First-principles data

| compound | space group | system | functional | remark | result |
|---|---|---|---|---|---|
| WS2 | - | sheet | PET-OMat-S (machine-learned potential) | - | highest Γ-point phonon frequency of the simulation cell 425.3 cm⁻¹ |
| Sb7AsS12 | Pm | - | PET-MAD-S 1.6+D3(BJ) (machine-learned potential) | - | highest Γ-point phonon frequency of the simulation cell 359.9 cm⁻¹; enthalpy of mixing ΔH_mix from the Pnma end members Sb2S3 and As2S3 4.633 meV per atom |
| cubic In3GaSb4 | P-43m | - | DFT (PBE) | doubtful | highest Γ-point phonon frequency of the simulation cell 176.4 cm⁻¹ |
| MoWTe4 | - | sheet | DFT (PBE) | - | highest Γ-point phonon frequency of the simulation cell 278.0 cm⁻¹ |